Computed values

Aurivillius-phase SrBi2Ta2O9 (Cmc21), (110) surface, ending in O over BiO and TaO, from the bulk band edges | hybrid DFT (HSE06) | conduction band minimum below the vacuum level: 3.66 eV; vs observed: SrBi2Ta2O9 (Cmc21): electron affinity 3.4 eV (film, XPS)
Ba2SeO5 (I4mm), (100)-oriented surface, outermost layer 2 O, subsurface Ba2SeO, from the bulk band edges | DFT (r2SCAN) | conduction band minimum below the vacuum level: 3.34 eV
Ga4GeSb2Te (I-42m), (101)-oriented surface, outermost layer half a layer of Te, subsurface Ga, from the bulk band edges | hybrid DFT (HSE06) | conduction band minimum below the vacuum level: 4.11 eV
Ba2Zr7O16 (R-3), (0001) surface, ending in 3 O over 3 Zr, from the bulk band edges | DFT (r2SCAN) | conduction band minimum below the vacuum level: 2.37 eV